DFT results

## La<sub>2</sub>ZnN<sub>2</sub> (#139), point defect Ga<sub>Zn</sub>, substituted fraction x = 1/5
r2SCAN results
density of states within about 0.4 eV of the Fermi energy: 0.243 states/eV per atom

## Pd<sub>4</sub>Cu (#69)
LDA results
density of states within about 0.4 eV of the Fermi energy: 1.416 states/eV per atom

## InBi (#129), point defect Mg<sub>In</sub>, substituted fraction x = 1/16
r2SCAN results
remark: doubtful
density of states within about 0.4 eV of the Fermi energy: 0.321 states/eV per atom

## Y2Au3Al4Sn (P-4m2), neutral Al vacancy (site 1 of 3), 40-atom cell
LDA results
density of states within about 0.4 eV of the Fermi energy: 0.389 states/eV per atom

## HfPd<sub>4</sub>In<sub>3</sub> (#139), point defect Pd<sub>Hf</sub><sup>0</sup>, cell size N<sub>atoms</sub> = 32
HSE06 results
density of states within about 0.4 eV of the Fermi energy: 0.276 states/eV per atom

## Y<sub>4</sub>BiAs<sub>2</sub>Se (#10)
LDA results
density of states within about 0.4 eV of the Fermi energy: 0.276 states/eV per atom

## Nb3Ge (Cmcm)
BEEF-vdW results
density of states within about 0.4 eV of the Fermi energy: 0.696 states/eV per atom

## Y<sub>4</sub>Ni<sub>2</sub>SnGe<sub>4</sub> (#2)
r2SCAN results
density of states within about 0.4 eV of the Fermi energy: 0.428 states/eV per atom